Simulation summary

crystal  symmetry  case  theory  result  measured
PaBO4  I41/amd, no. 141  -  DFT-HSE06  computed least direct gap 4.52 eV; density 7.83 g/cm³; energy above competing phases 12 meV/atom  -
ordered ZrSe1.5S1.5  Pm, no. 6  (10-3) facet  DFT-r2SCAN  surface energy 0.15 J/m2  -
tantalum disulfide  P-62c, no. 190  -  r2SCAN+rVV10  density 6.67 g/cm³; energy above competing phases 13 meV/atom; cohesive energy 6.03 eV/atom; states at Fermi level 0.45 per eV per atom  TaS2 (hexagonal): density = 6.86 g/cm³ (298 K); TaS2 (phase not stated): cohesive energy = 5.87 eV per atom
Ga19SbAs20  I-4, no. 82  -  r2SCANh  volume 23.1 Å³/atom  -
Tc6Ni3Pd5  P-6, no. 174  -  DFT-r2SCAN  formation energy -0.04 eV/atom  -
Ba2Cu3Ag14  R-3m, no. 166  -  DFT-r2SCAN  density 8.91 g/cm³; energy above competing phases 34 meV/atom; cohesive energy 3.02 eV/atom; states at Fermi level 0.23 per eV per atom  -
3R-silver ferrite  -  -  DFT-r2SCAN  shear modulus 38 GPa; Young's modulus 106 GPa  -
KHf2S4  Pmmn, no. 59  -  DFT-r2SCAN  volume 25.3 Å³/atom  -
CsC7Bi3  Pc  -  r2SCAN+rVV10  mean surface energy of the equilibrium shape 0.45 J/m²; share of the equilibrium shape on its main form of face 75 %; flatness of the equilibrium shape 6.22; elongation of the equilibrium shape 1.11  -
Bi2HgO4  C2/m, no. 12  -  r2SCAN+D4  bulk modulus 41 GPa  -
Sb4Te  P-3m1  -  r2SCAN+D4  magnetic moment 0.00 μB/atom  -
AuMo2CO2  P-6m2  -  DFT-r2SCAN  volume 13.1 Å³/atom  -